DFT results

With r2SCAN+rVV10 + transition-state theory with a kT/h prefactor, we obtain for an O vacancy near the SiO2/strained-Si0.5Ge0.5(001) interface, strain set by Si (0.9 Å into the Si0.5Ge0.5 from interface 1, total charge 0, reaction: Si-Si + H2 → Si-H + H-Si) (remark: one path at one site in one model; the reactants have a lower arrangement; not checked against measurements) a log10 kf (kf in s⁻¹, ZPE-corrected) at 125 °C of -4.6 and a log10 kf (kf in s⁻¹, ZPE-corrected) at 400 °C of 2.8.

With r2SCAN + transition-state theory with a kT/h prefactor, we obtain for a Si dangling bond (backed by three Si, a model of the Pb1 centre) near the interface of Si(001)/SiO2 system (0.6 Å into the Si from interface 2, total charge 0, reaction: Si-H + HCl → Si-Cl + H2) (remark: one path at one site in one model; not checked against measurements) a log10 kf (kf in s⁻¹, ZPE-corrected) at 125 °C of 0.8, a log10 kf (kf in s⁻¹, ZPE-corrected) at 400 °C of 6.0, a common logarithm of the zero-point-corrected back-reaction rate in s⁻¹ at 125 °C of -8.1 and a common logarithm of the zero-point-corrected back-reaction rate in s⁻¹ at 400 °C of 0.7.

Calculations on O vacancy near the amorphous Al2O3/amorphous InGaZnO4 interface (1.2 Å into the amorphous Al2O3 from interface 1, total charge +2, reaction: H in the O vacancy + H on a nearby anion → the vacancy + H2) with r2SCAN + transition-state theory with a kT/h prefactor (remark: one path at one site in one model; may include a change elsewhere in the stack; not checked against measurements) yield a log10 kf (kf in s⁻¹, ZPE-corrected) at 125 °C of 0.4 and a log10 kf (kf in s⁻¹, ZPE-corrected) at 400 °C of 5.7.

With HISS + transition-state theory with a kT/h prefactor, we obtain for ordinary oxygen site in the vicinity of the interface of amorphous SiO2 on amorphous InGaZnO4, model #2 (4.4 Å into the amorphous InGaZnO4 from interface 2, total charge +1, reaction: O-H → H on another O, sought towards the channel's middle) (remark: one path at one site in one model; not checked against measurements) a log10 kf (kf in s⁻¹, ZPE-corrected) at 125 °C of 2.3 and a log10 kf (kf in s⁻¹, ZPE-corrected) at 400 °C of 6.9.